Calculated properties

compound & space group & system & theory & longitudinal speed of sound in a polycrystal [km/s] & transverse speed of sound in a polycrystal [km/s] & elastic Debye temperature [K] \\
\hline
Ag7Ge & Fm-3m, #225 & on the lattice of Pd7Ge & PET-OMAD-S (machine-learned potential) & 4.984 & 2.143 & 295.7 \\
Ge2SeTe & Cm, #8 & - & rev-vdW-DF2 & 2.935 & 1.667 & 186.4 \\
AgCuNi4 & Amm2, #38 & - & PBEsol & 5.213 & 2.436 & 360.4 \\
Ir7Sn & Fm-3m & - & GFN1-xTB (tight binding) & 4.434 & 2.525 & 339.9 \\